Compound	Symmetry	System	Functional	Remark	Result
PtTi<sub>3</sub>S<sub>4</sub>Te<sub>4</sub>	P2/m	cell parameters taken from Hf<sub>3</sub>PtS<sub>4</sub>Te<sub>4</sub>	r2SCAN+rVV10	-	density of states within about 0.4 eV of the Fermi energy 0.387 states/eV per atom
NbV<sub>2</sub>TiO<sub>8</sub>	P2/m	5 GPa	LDA	-	density of states within about 0.4 eV of the Fermi energy 0.530 states/eV per atom; spin polarisation in the vicinity of the Fermi level 64.61 %; maximum atom-resolved spin moment 1.048 μ_B
Co<sub>3</sub>Fe<sub>2</sub>V<sub>3</sub>	Pm	cell parameters taken from Mn<sub>3</sub>Fe<sub>2</sub>Co<sub>3</sub>	PBEsol	-	density of states within about 0.4 eV of the Fermi energy 1.258 states/eV per atom; maximum atom-resolved spin moment 1.206 μ_B
Zn<sub>4</sub>FeSc<sub>2</sub>Ge<sub>2</sub>	I4/mmm	AFM, alternating (101) planes	r2SCAN	-	density of states within about 0.4 eV of the Fermi energy 0.372 states/eV per atom; maximum atom-resolved spin moment 2.568 μ_B; ΔE relative to the FM-initialized calculation 80.92 meV per Fe atom
Zr2TiPtSe8	P2/m	at 2 GPa	N12	doubtful: the average over energy may be far from the value at the Fermi level itself, and can even change the other way	density of states within about 0.4 eV of the Fermi energy 0.276 states/eV per atom
MnIr	P4/mmm	[110]–[001] shear strain: +3.6%	BEEF-vdW	-	density of states within about 0.4 eV of the Fermi energy 1.100 states/eV per atom; maximum atom-resolved spin moment 2.584 μ_B; ΔE vs. the undeformed cell 10.03 meV/atom; stress in shear 6.625 GPa
AuLiNaF<sub>6</sub>	P-31c	cell parameters taken from NaLiCuF<sub>6</sub>	BLYP	doubtful: the average over energy may be far from the value at the Fermi level itself, and can even change the other way	density of states within about 0.4 eV of the Fermi energy 0.609 states/eV per atom
ZrHf<sub>4</sub>S<sub>9</sub>Te	P3m1	-	rev-vdW-DF2	-	density of states within about 0.4 eV of the Fermi energy 0.185 states/eV per atom
Sc6IrCo5	Cmmm	+3% uniaxial strain along [001]	PBEsol	-	density of states within about 0.4 eV of the Fermi energy 0.500 states/eV per atom; spin polarisation in the vicinity of the Fermi level 5.58 %; maximum atom-resolved spin moment 0.350 μ_B; σ<sub>uniaxial</sub> (tensile > 0) 3.604 GPa
MgHf2Ni4Al	P312	-	PBEsol	-	density of states within about 0.4 eV of the Fermi energy 0.634 states/eV per atom; relative energy E<sub>rel</sub> (reference: P-3m1 ordering) -1.865 meV/atom
ordered NiS<sub>0.5</sub>Se<sub>0.5</sub>	P-4m2	-	WC	-	density of states within about 0.4 eV of the Fermi energy 0.806 states/eV per atom
MoSnS<sub>4</sub>	Pmma	(010)-plane biaxial strain: +0.8%	optB88-vdW	-	density of states within about 0.4 eV of the Fermi energy 0.359 states/eV per atom
PtAgB	P-3m1	-3% axial strain in the [11-20] direction	r2SCAN+D3(BJ)-ATM+SOC	doubtful: the cells may differ in a second way, such as a distortion that only some of them made, so their differences needn't come from the stated change	density of states within about 0.4 eV of the Fermi energy 0.351 states/eV per atom
Al<sub>6</sub>NiIrCu<sub>4</sub>	P4mm	-	HSE06	-	density of states within about 0.4 eV of the Fermi energy 0.211 states/eV per atom
In<sub>3</sub>Cu<sub>4</sub>Ni<sub>4</sub>Pd	P3m1	-	r2SCAN+rVV10	-	density of states within about 0.4 eV of the Fermi energy 0.506 states/eV per atom
Rh<sub>2</sub>CoTe<sub>2</sub>Se<sub>2</sub>	Imma	-	r2SCAN+rVV10	doubtful: the average over energy may be far from the value at the Fermi level itself, and can even change the other way	density of states within about 0.4 eV of the Fermi energy 0.608 states/eV per atom
In<sub>8</sub>La<sub>2</sub>SrBa<sub>5</sub>	I4/mmm	(100)-plane biaxial strain: +2%	vdW-DF	-	density of states within about 0.4 eV of the Fermi energy 0.739 states/eV per atom
Ni<sub>3</sub>FeY<sub>4</sub>	I4/mmm	-	HSE06	-	density of states within about 0.4 eV of the Fermi energy 0.533 states/eV per atom
Ca8CuNi3	Pm	-	r2SCAN	-	density of states within about 0.4 eV of the Fermi energy 0.747 states/eV per atom
Ni7Ge3Si	P-6m2	-	PBEsol	-	density of states within about 0.4 eV of the Fermi energy 0.520 states/eV per atom
CdLi<sub>2</sub>Co<sub>6</sub>Si<sub>3</sub>	Cmmm	cell parameters taken from Co<sub>6</sub>Zn<sub>2</sub>CdSi<sub>3</sub>	HSE06	doubtful: the cells may be in different spin or electronic states, so their differences needn't come from the stated change	density of states within about 0.4 eV of the Fermi energy 0.319 states/eV per atom
Co<sub>4</sub>FeCr<sub>3</sub>	I4/mmm	+3% (001) biaxial strain, out-of-plane dimension fixed	PBEsol	doubtful	density of states within about 0.4 eV of the Fermi energy 1.138 states/eV per atom; maximum atom-resolved spin moment 2.175 μ_B; ΔE vs. the undeformed cell 28.89 meV/atom; average of the two in-plane principal stresses (tension taken as positive) 13.80 GPa; spin polarisation in the vicinity of the Fermi level -5.33 %
Sn<sub>2</sub>PdLa	Pnma	-	PBEsol	doubtful	density of states within about 0.4 eV of the Fermi energy 0.478 states/eV per atom
Ba4Co4SiGe3	I4mm	-0.5% biaxial strain in the (001) plane	PBEsol	-	density of states within about 0.4 eV of the Fermi energy 0.769 states/eV per atom; ΔE vs. the undeformed cell 0.357 meV/atom; average of the two in-plane principal stresses (tension taken as positive) -0.418 GPa